First-principles data

According to r²SCAN, Fr₂LiPd₃F₁₂ [R3̄m, no. 166] has a heat of formation of -2.07 eV/atom.
At the r2SCAN+rVV10 level, Cs₂NaBiBr₆ [P2₁/c, no. 14] shows a heat of formation of -1.56 eV/atom.
According to r2SCAN+rVV10, C₉H₁₀EuN₃O₉ [P1̄, no. 2] has a heat of formation of -0.83 eV/atom.
According to r2SCAN+U, Sr2BiCoO6 [I4/m] has a heat of formation of -2.01 eV/atom.
According to r²SCAN, Sr₃La₃Ge₄ [Amm2, no. 38] has a heat of formation of -0.76 eV/atom.
According to r2SCAN+rVV10, C₈H₁₃N₃O₅ [P2₁, no. 4] has a heat of formation of -0.42 eV/atom.
At the r2SCAN+U level, K4SrPu3O12 [R-3] shows a heat of formation of -2.62 eV/atom.
At the r²SCAN level, Sr₃NiC₄ [C2/m, no. 12] shows a heat of formation of -0.15 eV/atom.